- Ba3GeS2O3 (R3m): WC (remark: doubtful: it includes the strain energy of another functional's geometry) Ba3GeO5–Ba3GeS5 mixing energy (P-43m endmembers as reference) 27.85 meV per atom